{"formula": "Si2CSn", "sg": "P2/m", "xc": "HSE06", "calculated VBM–CBM gap [eV]": 0.00}
{"formula": "ZnTi", "sg": "P4/mmm", "xc": "GGA-PBEsol", "average volume per atom [Å3/atom]": 14.8}
{"formula": "SnTi2ZrS8", "sg": "P3m1", "xc": "LDA", "calculated largest spacing between adjacent energy levels near the Fermi level [eV]": 0.288, "calculated HOMO-LUMO gap [eV]": 0.288}
{"formula": "D022 TaAl3", "sg": "I4/mmm", "case": "Li substituting for Ta, 1 in 9", "xc": "r²SCAN", "substitutional energy [eV]": 1.47}